At the harmonic transition-state theory on RPBE//rev-vdW-DF2 level, the decomposition of surface-bound MoBr4 to surface-bound MoBr3 and Br on Mo(110) with 5.3 coadsorbed I atoms per nm² (1.12 nm² surface supercell) (remark: the barrier may be too high, as the path starts above the reactants' lowest state; the layer rearranges into a higher form than its reference, and a lower one may exist; the barrier may be too low, as DFT didn't follow the whole path) shows a log10 of the reaction probability per collision from the gas (300 °C, if the layer doesn't block it) of -13.7. According to harmonic transition-state theory on optB88-vdW//rev-vdW-DF2, the reaction HCOOH* → HCOO* + H* on Ru(0001) precovered with 9.8 CO per nm² (1.02 nm² cell) (remark: the same calculation in rev-vdW-DF2 missed its lab check on clean surfaces' barriers; any barrier to entering the layer is left out) has a log10 of the reaction probability per collision from the gas (300 °C, if the layer doesn't block it) of -0.1.